{"formula": "Co2 Nb4 Se13", "sg": "C2/m, No. 12", "xc": "r2SCAN+rVV10", "theoretical energy gap [eV]": 0.0}